Calculated properties

compound	space group	system	measured	functional	remark	calculated minimum direct energy gap [eV]
YCs₃Br₆	Fm3̄m	at 1.5 GPa	-	rSCAN	-	4.763
WSe₂	-	ultrathin sheet	-	r2SCAN	doubtful: the gap is so narrow that the bands may be crossed or inverted	0.575
Ga2Al4As3Sb3	Cm	+1.5% biaxial strain in the (100) plane	-	HSE06@PBE	-	0.970
AlB₅N₆	P6̄m2	-	-	HSEsol	-	3.999
B1 AgCl	-	-1.5% uniaxial strain along [001]	unstrained AgCl (Fm-3m): smallest direct gap = 5.15 eV	r2SCAN	-	3.583
ZrPbO₃	Pm3̄m	on the lattice of PbTiO3	-	PBE	-	2.418
Zn₂Mg₃O₅	R3̄m	-3% uniaxial strain along [1-100], other dimensions held	-	PBEsol	-	2.462
Sn₅CdO₆	-	ultrathin sheet	-	PBEsol	-	1.588